(0001) surface of α-quartz SiO$_{2}$ bearing 9.7 geminal silanols per nm², band of the O-H stretch of hydrogen-bonded OH bonded to Si (the higher in wavenumber of 2 such; one mode per cell) at the reacting site before the step O-H* + SiMe3(NMe2) → O-SiMe3* + HNMe2, slab model with a cell area of 1.4 nm² by DFT-PBEsol -> mean length of the stretching bonds 0.990 Å